DFT results

beta-MoB<sub>2</sub> in #166, (11-20) slab, 4.5 Å slab / r2SCAN (remark: doubtful: it includes the strain energy of another functional's geometry) / surface energy 3.07 J/m²
orthorhombic NiFe<sub>2</sub> in #71, (010) slab, 5.1 Å slab / PBEsol / surface energy 2.74 J/m²
tetragonal Nb<sub>2</sub>TaC<sub>3</sub> in #139, (001) slab, 20.2 Å slab / SCAN (remark: doubtful: it includes the strain energy of another functional's geometry) / surface energy 1.56 J/m²
orthorhombic ordered In<sub>0.4</sub>Ga<sub>0.4</sub>Al<sub>0.2</sub>P in #44, (010) slab, 6.0 Å slab / PET-OMat-S (machine-learned potential) / surface energy 0.73 J/m²
brookite TiO<sub>2</sub>, (010) slab, 4.6 Å slab / SevenNet-l3i5 (machine-learned potential) / surface energy 0.58 J/m²; vs experiment: TiO2 (brookite, Pbca): mean surface energy 1 J/m² (calorimetry)
monoclinic Bi<sub>2</sub>Sn<sub>6</sub>AuPd in #3, (001) slab, 11.7 Å slab / PET-MAD-S 1.6 (machine-learned potential) / surface energy 0.34 J/m²
Co3Ni in P4/mmm, (110) surface, 5.2 Å film / PBEsol / surface energy 2.91 J/m²
CaO, (001) slab, 19.4 Å slab / MACE-MPA-0 (machine-learned potential) / surface energy 0.68 J/m²; vs experiment: CaO (Fm-3m): mean surface energy 1.37 J/m² (296 K, surface enthalpy from heat of dissolution of powder, heat of solution calorimetry)
rock-salt TaC in Fm-3m, (110) surface, 12.6 Å film / SevenNet-0 (machine-learned potential) / surface energy 2.75 J/m²; vs experiment: TaC (phase not stated): mean surface energy 1.29 J/m² (1373 K)
Ta3N5 in Cmcm, (010) surface, 10.2 Å film / WC / surface energy 1.65 J/m²
monoclinic MoTaO<sub>4</sub> in #14, (001) slab, 7.4 Å slab / PBE / surface energy 1.15 J/m²
scheelite-type NaO<sub>4</sub>I, (001) slab, 8.5 Å slab / LDA / surface energy 0.35 J/m²
tetragonal NbAs in #109, (110) slab, 8.5 Å slab / optB88-vdW (remark: doubtful: it includes the strain energy of another functional's geometry) / surface energy 1.92 J/m²
rhombohedral ordered Cd<sub>0.5</sub>Zn<sub>0.5</sub>S in #160, (11-20) slab, 7.9 Å slab / PET-MAD-S 1.6+D3(BJ) (machine-learned potential) / surface energy 0.56 J/m²
zinc-blende InP in F-43m, (110) surface, 12.6 Å film / LDA (VWN) (remark: doubtful: it includes the strain energy of another functional's geometry) / surface energy 0.76 J/m²; vs experiment: surface energy 0.86 J/m² ((110) face, fracture surface energy)
rhombohedral ZnGaInO<sub>4</sub> in #160, (11-20) slab, 5.0 Å slab / PET-OMAD-S (machine-learned potential) / surface energy 1.23 J/m²
trirutile Fe<sub>2</sub>TeO<sub>6</sub>, (001) slab, 17.9 Å slab / PBE (remark: not the ground state) / surface energy 0.87 J/m²
half-Heusler FeNbSb, (110) slab, 12.6 Å slab / r²SCAN+rVV10 (remark: doubtful) / surface energy 2.38 J/m²
trigonal ordered Ga<sub>0.5</sub>Al<sub>0.5</sub>P in #156, (11-20) slab, 9.6 Å slab / PET-MAD-S 1.6 (machine-learned potential) / surface energy 0.86 J/m²
orthorhombic Sn<sub>2</sub>CuAu in #44, (010) slab, 5.2 Å slab / PBEsol / surface energy 1.12 J/m²
trigonal Nb<sub>2</sub>C in #164, (10-10) slab, 10.9 Å slab / LDA (remark: doubtful: it includes the strain energy of another functional's geometry) / surface energy 3.44 J/m²
rhombohedral AlCoO<sub>3</sub> in #148, (0001) slab, 8.6 Å slab / PBEsol / surface energy 1.57 J/m²
TiMoGe2 in P-6m2, (010) surface, 7.6 Å film / PBE / surface energy 1.59 J/m²
tetragonal Ni<sub>2</sub>KSe<sub>2</sub> in #139, (101) slab, 7.4 Å slab / PET-OMat-S (machine-learned potential) / surface energy 0.30 J/m²
rhombohedral NbTiC<sub>2</sub> in #166, (11-20) slab, 7.7 Å slab / PBE (remark: doubtful: it includes the strain energy of another functional's geometry) / surface energy 3.32 J/m²
rhombohedral Al<sub>3</sub>Ir in #166, (11-20) slab, 8.6 Å slab / r²SCAN+rVV10 (remark: doubtful: it includes the strain energy of another functional's geometry) / surface energy 1.82 J/m²
orthorhombic Ti<sub>2</sub>CN in #59, (100) slab, 4.5 Å slab / PBEsol / surface energy 3.67 J/m²
NaCl, (110) slab, 7.9 Å slab / WC (remark: doubtful: it includes the strain energy of another functional's geometry) / surface energy 0.38 J/m²; vs experiment: NaCl (Fm-3m): surface energy 0.3 J/m² (single crystal)
gupeiite (Fe<sub>3</sub>Si), (110) slab, 3.9 Å slab / PBEsol / surface energy 2.57 J/m²
monoclinic InLuO<sub>3</sub> in #12, (100) slab, 5.8 Å slab / PBE+D4 (remark: doubtful: it includes the strain energy of another functional's geometry) / surface energy 1.06 J/m²
A-type Gd<sub>2</sub>O<sub>3</sub>, (0001) slab, 6.0 Å slab / WC (remark: doubtful: it includes the strain energy of another functional's geometry) / surface energy 0.91 J/m²
Pb3C2Ge in P3m1, (11-20) surface, 6.0 Å film / LDA (remark: doubtful: it includes the strain energy of another functional's geometry) / surface energy -0.12 J/m²